crystal	system	method	remark	result
bare Ta(110) surface	C atom (in C2H2; bonded to H and C, and to 3 Ta of the surface; one of 2 alike) of reacted C2H4 (split into C2H2 (on Ta) and 2 × H (on Ta)), θ = 0.81 nm⁻²	PBEsol ΔSCF on r2SCAN+rVV10 geometries	other products may be lower	C 1s core-level binding energy relative to E$_{F}$ (calibrated against one experimental peak) 283.65 eV
amorphous HfO$_{2}$ with 6.7 OH groups/nm²	C atom (bonded to 3 H and C; one of 2 alike) of intact adsorbed SiH3(NEt2), θ = 0.84 nm⁻²	r2SCAN ΔSCF on r2SCAN+rVV10 geometries	its lab check passed, but had no case like this; one small patch, and a learned potential made the glass	C 1s BE (vs. E$_{vac}$ of the adsorbate-free surface, one-point calibration to experiment) 289.45 eV
bare Co(0001) surface	C atom (bonded to 3 H and C; one of 3 alike) of intact adsorbed NEt3, θ = 1.19 nm⁻²	PBEsol ΔSCF on r2SCAN+rVV10 geometries	its lab check passed, but had no case like this; the hole is probably overscreened in this small cell	C 1s core-level binding energy relative to E$_{F}$ (calibrated against one experimental peak) 284.65 eV
ZrO$_{2}$($\bar{1}$11) (monoclinic, clean surface)	C atom (bonded to 3 H and C; 2.3 Å above the adsorbate-free surface's top heavy atom) of intact adsorbed AlEt3, θ = 0.75 nm⁻²	PBEsol ΔSCF on r2SCAN+rVV10 geometries	its lab check passed, but had no case like this	C 1s BE (vs. E$_{vac}$ of the adsorbate-free surface, one-point calibration to experiment) 289.21 eV